First-principles data

When tetragonal O3Sb2Th2Ti2 (#139) is calculated with r2SCAN (remark: the magnetic order is undecided), the largest site-resolved magnetic moment is 0.10 Bohr magnetons, the J_s is 0.03 T, the modulus of the electron spin polarization P(E_F) is 25 % and the energy of the lowest non-ferromagnetic order relative to the ferromagnetic state is 1 meV per magnetic atom.
When trigonal F6Na2U (#162) is calculated with r2SCAN+U (remark: the magnetic order is undecided), the largest site-resolved magnetic moment is 1.67 Bohr magnetons, the J_s is 0.17 T and the energy of the lowest non-ferromagnetic order relative to the ferromagnetic state is 0.0 meV per magnetic atom.
When tetragonal Fe2Mn5Se8 (#119) is calculated with r2SCAN+rVV10 (remark: the magnetic order is undecided), the largest site-resolved magnetic moment is 4.22 Bohr magnetons, the J_s is 0.48 T and the energy of the lowest non-ferromagnetic order relative to the ferromagnetic state is -281 meV per magnetic atom.
We ran PBE on tetragonal AsCoCrO6 (#102) and found that its largest site-resolved magnetic moment is 1.71 Bohr magnetons, its J_s is 0.28 T, its modulus of the electron spin polarization P(E_F) is 100 % and its energy of the lowest non-ferromagnetic order relative to the ferromagnetic state is 7 meV per magnetic atom.